With DFT-r2SCAN, we obtain for MnNi12Ga3 (space group P4/mmm, tetragonal) a plasma energy ħω_p of 3.69 eV, a √⟨v_F²⟩ of 3.32 ×10⁵ m/s, a ρ0λ product of 13.6 ×10⁻¹⁶ Ω m², a smallest intraband plasma frequency of 3.15 eV, a largest principal value of ωp of 3.93 eV and a figure of merit ρλ along the optimal transport axis of 11.8 ×10⁻¹⁶ Ω m².

With r2SCAN+U, we obtain for PbCuOsO5 (space group C2/c, monoclinic) a plasma energy ħω_p of 0.49 eV, a √⟨v_F²⟩ of 1.63 ×10⁵ m/s, a ρ0λ product of 358 ×10⁻¹⁶ Ω m², a smallest intraband plasma frequency of 0.28 eV, a largest principal value of ωp of 0.59 eV and a figure of merit ρλ along the optimal transport axis of 251 ×10⁻¹⁶ Ω m².